First-principles data

| Formula | Space group | System | Theory | Calculated Eg [eV] |
|---|---|---|---|---|
| monoclinic AuTe2Cl(010) | No. 8 | 8.0 Å film | DFT-HSE06 | 0.57 |
| trigonal RhMgRbCl6(11-20) | No. 149 | 12.5 Å film | DFT-r2SCAN | 1.26 |